| compound | system | theory | remark | magnitude of the difference between its faces' vacuum levels [eV] |
|---|---|---|---|---|
| a free-standing (100) film of 6 cation layers cut from non-polar orthorhombic (Pbcn) Hf0.5Zr0.5O2 | indexed on a 4.9 × 5.7 × 5.2 Å cell, Hf and Zr in alternate planes, with 1 HF taken up on each face per 30 Å² cell | r²SCAN+rVV10 | not checked against measurements; sensitive to the arrangement of H | 0.01 |
| free-standing (-111) slab of monoclinic (P21/c) HfO2 with 5 cation layers | with 1 HF taken up on each face per 44 Å² cell | LDA on r²SCAN+rVV10 geometries | not checked against measurements; sensitive to the arrangement of H | 0.00 |